Au4Cu5Zn, thin (100)-oriented layer, ~13 Å thick, indexed on the ordered crystal's axes, outermost Au replaced by Pt; DFT (PBEsol); E_vac − EF 5.03 eV
tetragonal CsK2OsO4(100) surface in I-4m2, no. 119, 6.4 Å thin film; DFT (PBEsol); E_vac − EF 2.58 eV